## In2SnO5 [Pnma], interstitial Ni
the study of a defect (r2SCAN, against HSE06's band edges, with one trapped carrier's self-interaction removed) results
E_form (mid-gap Fermi level, growth conditions favoring the defect): -1.29 eV
energy to form the interstitial from its elemental reservoir at a mid-gap Fermi level: -1.29 eV